Computed values

| Crystal | Symmetry | Theory | Energy to promote an f electron to empty band states (Hubbard-I limit) [eV] |
|---|---|---|---|
| Ba3Er2O5Cl2 | I4/mmm | PBEsol | 6.0 |